With PET-OMAD-S+D3(BJ) (machine-learned potential), we obtain for Zn₅Hg₃Se₄Te₄ in No. 8 an energy of formation of -0.28 eV per atom.
With r²SCAN, we obtain for CsClF₂ in No. 58 (remark: doubtful: it relaxed to a cell whose proportions differ from the given one's by over 8%) a hole mass (harmonic mean over directions) of 4.319 m_e.
With HSE, we obtain for a beryllium substitutional on magnesium (next to 5 S and 1 Se) in Mg₄Pb₄S₇Se in No. 12 (sublattice concentration 1/8) a computed widest gap near the Fermi level of 1.270 eV and a computed gap between filled and empty levels of 1.270 eV.
With PBEsol+U, we obtain for the (110) surface of rock-salt ZnO in Fm-3m (9.1 Å film) (remark: doubtful: it includes the strain energy of another functional's geometry) a surface energy of 1.66 J/m².
With HSE, we obtain for a germanium substitutional on bismuth in SrZnBiF in No. 129 (sublattice concentration 1/8) a substitution energy of 0.32 eV.
Calculations on Mn₂PtCu in No. 22 with HSE (remark: not the ground state) yield a volume of 15.0 Å³ per atom.
With PET-OMat-S (machine-learned potential), we obtain for In₂AlGa₅B₂P₁₀ in No. 8 a longitudinal speed of sound in a polycrystal of 5.945 km/s, a transverse speed of sound in a polycrystal of 3.376 km/s and an elastic Debye temperature of 411.6 K.
With AM05, we obtain for a silicon substitutional on carbon (next to 2 Nb, 3 Ta and 1 Ti) in Ta₃Nb₂TiC₆ in No. 2 (sublattice concentration 1/12) (remark: doubtful: it includes the strain energy of another functional's geometry) a substitution energy of 3.31 eV.
Calculations on a 2D sheet of ZrSn₃S₇Se in No. 6 (number of layers: 1) with rVV10 yield a computed smallest direct gap of 0.625 eV.
With r²SCAN, we obtain for a sulfur substitutional on antimony in In₇As₅Sb₂ in No. 12 (sublattice concentration 1/4) a substitution energy of -1.63 eV.
With SG4, we obtain for an iridium substitutional on platinum in LaPtAuGa₂ in No. 67 (sublattice concentration 1/6) a density of states within about 0.4 eV of the Fermi level of 0.574 states/eV per atom.
With DD-RSH-CAM, we obtain for SrCaNi₄F₁₂ in No. 12 a reflectance at 589 nm of 1.963 %, a refractive index at 589 nm of 1.326, an extinction coefficient at 589 nm of 0.000, a refractive index at 193 nm of 1.348 and an extinction coefficient at 193 nm of 0.000.
With GGA-PBEsol, we obtain for CaSr₃Pd in No. 42 a lattice constant a of 8.426 Å, a lattice constant b of 8.427 Å, a lattice constant c of 11.66 Å, a density of 3.283 g/cm³, a mean distance to the nearest neighbour of 2.901 Å and a mean distance from Pd to its 6 nearest neighbours of 2.946 Å.
Calculations on the (110) surface plane of MgNb₂Rh₃ in No. 123 (8.2 Å thin film) with PET-MAD-S 1.6 (machine-learned potential) yield a surface energy of 2.19 J/m².
Calculations on the (10-11) surface of Ni4Zn in R-3m (8.6 Å film) with HISS (remark: doubtful: it includes the strain energy of another functional's geometry) yield a surface energy of 0.84 J/m².
Calculations on W substituting for Nb in TaNbRu4Rh2 in P4/mmm (1 in 4) with GGA-PBEsol yield a density of states within about 0.4 eV of the Fermi level of 0.906 states/eV per atom.